DFT results

cubic InAl3As4 (space group P-43m), point defect W_{Al}, atomically ordered alloy | r²SCAN (remark: this charge state isn't settled) | shortest W–As separation, defect charge -1 2.46 angstrom | off-center displacement of W (charge state -1) 0.01 angstrom